Calculated properties

reaction Ru(acac)2(CO)2(g) + 18 H2O(g) → Ru(s) + 12 CO2(g) + 25 H2(g), acac: acetylacetonate; r2SCAN+rVV10//rev-vdW-DF2 (remark: this method missed its lab check, putting depositions too far uphill); E_elec(products) − E_elec(reactants): 11.70 eV; Gibbs free energy of reaction at 200 °C and 1 bar partial pressure of each gas: -2.37 eV; Gibbs free energy of reaction at 300 °C and 1 bar partial pressure of each gas: -4.35 eV; Gibbs free energy of reaction at 400 °C and 1 bar partial pressure of each gas: -6.39 eV
Mo(PF3)6(g) + 18 CH3CH(CH3)OH(g) → Mo(s) + 18 CH3C(CH3)O(g) + 6 PH3(g) + 18 HF(g); RPBE//rev-vdW-DF2 (remark: this method missed its lab check, putting depositions too far uphill); E_elec(products) − E_elec(reactants): 18.54 eV; Gibbs free energy of reaction at 200 °C and 1 bar partial pressure of each gas: -2.80 eV; Gibbs free energy of reaction at 300 °C and 1 bar partial pressure of each gas: -6.55 eV; Gibbs free energy of reaction at 400 °C and 1 bar partial pressure of each gas: -10.32 eV
formation of solid Ir and gaseous 4 PF3 + 1/2 CH4 + 1/8 NH3 from gas-phase IrH(PF3)4 + 1/8 (CH3)3CNH2; RPBE//rev-vdW-DF2 (remark: this method missed its lab check, putting depositions too far uphill); E_elec(products) − E_elec(reactants): 1.31 eV; Gibbs free energy of reaction at 200 °C and 1 bar partial pressure of each gas: -1.56 eV; Gibbs free energy of reaction at 300 °C and 1 bar partial pressure of each gas: -2.10 eV; Gibbs free energy of reaction at 400 °C and 1 bar partial pressure of each gas: -2.64 eV
reaction Rh(acac)3(g) + 6 chd(g) → Rh(s) + 11/2 C6H6(g) + 6 CH3C(CH2)OH(g), acac: acetylacetonate, chd: 1,3-cyclohexadiene; RPBE//rev-vdW-DF2 (remark: this method missed its lab check, putting depositions too far uphill); E_elec(products) − E_elec(reactants): -2.41 eV; Gibbs free energy of reaction at 200 °C and 1 bar partial pressure of each gas: -6.14 eV; Gibbs free energy of reaction at 300 °C and 1 bar partial pressure of each gas: -6.87 eV; Gibbs free energy of reaction at 400 °C and 1 bar partial pressure of each gas: -7.60 eV
reaction 4 AlH3(N(CH3)3)(g) + NiCp(NO)(g) → NiAl3(s) + AlCp(g) + 4 N(CH3)3(g) + 7/2 H2(g) + NH3(g) + H2O(g); optB88-vdW//rev-vdW-DF2 (remark: this method missed its lab check, putting depositions too far uphill); E_elec(products) − E_elec(reactants): -3.36 eV; Gibbs free energy of reaction at 200 °C and 1 bar partial pressure of each gas: -6.44 eV; Gibbs free energy of reaction at 300 °C and 1 bar partial pressure of each gas: -7.12 eV; Gibbs free energy of reaction at 400 °C and 1 bar partial pressure of each gas: -7.79 eV
reaction 7/3 AlH3(N(CH3)3)(g) + 1/4 [CuCl]4(g) → CuAl2(s) + 1/3 AlCl3(g) + 7/3 N(CH3)3(g) + 7/2 H2(g); r2SCAN+rVV10//rev-vdW-DF2 (remark: this method missed its lab check, putting depositions too far uphill); E_elec(products) − E_elec(reactants): -1.66 eV; Gibbs free energy of reaction at 200 °C and 1 bar partial pressure of each gas: -3.78 eV; Gibbs free energy of reaction at 300 °C and 1 bar partial pressure of each gas: -4.19 eV; Gibbs free energy of reaction at 400 °C and 1 bar partial pressure of each gas: -4.60 eV
reaction 1/3 [CuCl]3(g) → Cu(s) + 1/2 Cl2(g); rev-vdW-DF2 (remark: this method missed its lab check, putting depositions too far uphill); E_elec(products) − E_elec(reactants): 0.62 eV; Gibbs free energy of reaction at 200 °C and 1 bar partial pressure of each gas: 0.59 eV; Gibbs free energy of reaction at 300 °C and 1 bar partial pressure of each gas: 0.58 eV; Gibbs free energy of reaction at 400 °C and 1 bar partial pressure of each gas: 0.57 eV
reaction CoCp(CO)2(g) + 1/2 H2(g) → Co(s) + CpH(g) + 2 CO(g); r2SCAN+rVV10//rev-vdW-DF2 (remark: this method missed its lab check, putting depositions too far uphill); E_elec(products) − E_elec(reactants): 1.68 eV; Gibbs free energy of reaction at 200 °C and 1 bar partial pressure of each gas: 0.53 eV; Gibbs free energy of reaction at 300 °C and 1 bar partial pressure of each gas: 0.29 eV; Gibbs free energy of reaction at 400 °C and 1 bar partial pressure of each gas: 0.07 eV
reaction Co(acac)2(g) + 2 SiH3Cl(g) → CoSi2(s) + 2 CH3CCH(g) + 2 HCHO(g) + 2 CO(g) + 3 H2(g) + 2 HCl(g), acac: acetylacetonate; r2SCAN+rVV10//rev-vdW-DF2 (remark: this method missed its lab check, putting depositions too far uphill); E_elec(products) − E_elec(reactants): 9.56 eV; Gibbs free energy of reaction at 200 °C and 1 bar partial pressure of each gas: 3.17 eV; Gibbs free energy of reaction at 300 °C and 1 bar partial pressure of each gas: 2.01 eV; Gibbs free energy of reaction at 400 °C and 1 bar partial pressure of each gas: 0.85 eV
the reaction 1/2 [NiCl2]2(g) + 3 SiH4(g) → NiSi2(s) + SiCl2(g) + 6 H2(g); r2SCAN+rVV10//rev-vdW-DF2 (remark: this method missed its lab check, putting depositions too far uphill); E_elec(products) − E_elec(reactants): -1.87 eV; Gibbs free energy of reaction at 200 °C and 1 bar partial pressure of each gas: -3.76 eV; Gibbs free energy of reaction at 300 °C and 1 bar partial pressure of each gas: -4.10 eV; Gibbs free energy of reaction at 400 °C and 1 bar partial pressure of each gas: -4.47 eV
reaction 2 Ru(dmbd)(CO)3(g) + 3 SiH2I2(g) → Ru2Si3(s) + 6 C2H2(g) + 6 CO(g) + 7 H2(g) + 3 I2(g), dmbd: 2,3-dimethylbutadiene; r2SCAN+rVV10//rev-vdW-DF2 (remark: this method missed its lab check, putting depositions too far uphill); E_elec(products) − E_elec(reactants): 23.41 eV; Gibbs free energy of reaction at 200 °C and 1 bar partial pressure of each gas: 10.47 eV; Gibbs free energy of reaction at 300 °C and 1 bar partial pressure of each gas: 8.16 eV; Gibbs free energy of reaction at 400 °C and 1 bar partial pressure of each gas: 5.84 eV
the reaction Co(acac)3(g) + 2 SiHCl3(g) + 3/2 H2(g) → CoSi(s) + SiCl4(g) + 6 C2H4(g) + 3 CO2(g) + 2 HCl(g), acac: acetylacetonate; r2SCAN+rVV10//rev-vdW-DF2 (remark: this method missed its lab check, putting depositions too far uphill); E_elec(products) − E_elec(reactants): 5.53 eV; Gibbs free energy of reaction at 200 °C and 1 bar partial pressure of each gas: -0.39 eV; Gibbs free energy of reaction at 300 °C and 1 bar partial pressure of each gas: -1.55 eV; Gibbs free energy of reaction at 400 °C and 1 bar partial pressure of each gas: -2.69 eV
net ALD reaction Ti(CH3)Cl3(g) + 2 SiH3CH3(g) → TiSi2(s) + 3 HCl(g) + 3 CH4(g); rev-vdW-DF2 (remark: this method missed its lab check, putting depositions too far uphill); E_elec(products) − E_elec(reactants): 0.36 eV; Gibbs free energy of reaction at 200 °C and 1 bar partial pressure of each gas: -0.92 eV; Gibbs free energy of reaction at 300 °C and 1 bar partial pressure of each gas: -1.22 eV; Gibbs free energy of reaction at 400 °C and 1 bar partial pressure of each gas: -1.51 eV
net ALD reaction MoCl4(g) + 2 Si2H6(g) → MoSi2(s) + 6 H2(g) + 2 SiCl2(g); r2SCAN+rVV10//rev-vdW-DF2 (remark: this method missed its lab check, putting depositions too far uphill); E_elec(products) − E_elec(reactants): -1.09 eV; Gibbs free energy of reaction at 200 °C and 1 bar partial pressure of each gas: -3.92 eV; Gibbs free energy of reaction at 300 °C and 1 bar partial pressure of each gas: -4.44 eV; Gibbs free energy of reaction at 400 °C and 1 bar partial pressure of each gas: -4.97 eV
reaction Ta(N(CH3)2)5(g) + 2 SiHCl3(g) → TaSi2(s) + 5 HCN(g) + 1/2 H2(g) + 5 CH4(g) + 6 HCl(g); RPBE//rev-vdW-DF2 (remark: this method missed its lab check, putting depositions too far uphill); E_elec(products) − E_elec(reactants): 7.50 eV; Gibbs free energy of reaction at 200 °C and 1 bar partial pressure of each gas: -3.17 eV; Gibbs free energy of reaction at 300 °C and 1 bar partial pressure of each gas: -5.12 eV; Gibbs free energy of reaction at 400 °C and 1 bar partial pressure of each gas: -7.06 eV
reaction 2 Co(iPr-dad)2(g) + 9 Al(N(CH3)2)3(g) → Co2Al9(s) + 14 CH3CHCH2(g) + 35 HCN(g) + 71/2 H2(g) + 9 CH4(g), iPr-dad: 1,4-diisopropyl-1,4-diazabutadiene; RPBE//rev-vdW-DF2 (remark: this method missed its lab check, putting depositions too far uphill); E_elec(products) − E_elec(reactants): 53.79 eV; Gibbs free energy of reaction at 200 °C and 1 bar partial pressure of each gas: -16.08 eV; Gibbs free energy of reaction at 300 °C and 1 bar partial pressure of each gas: -28.20 eV; Gibbs free energy of reaction at 400 °C and 1 bar partial pressure of each gas: -40.35 eV